Simulation summary

When Ge_Zn point defect close to the interface of amorphous HfO₂ on amorphous InGaZn₄O₇ (2.3 Å into the amorphous InGaZn4O7 from interface 1) is calculated with r2SCAN (remark: one site in one model; shallow levels aren't counted), the thermodynamically stable charge state for all Fermi levels in the gap of amorphous InGaZn₄O₇ is 2 e.
We ran HSE06 on O vacancy with 2 added F atoms near the amorphous Al₂O₃/amorphous InGaZn₄O₇ interface (6.4 Å into the amorphous InGaZn4O7 from interface 1) (remark: one site in one model; shallow levels aren't counted) and found that its thermodynamically stable charge state for all Fermi levels in the gap of amorphous InGaZn₄O₇ is 0.00 e.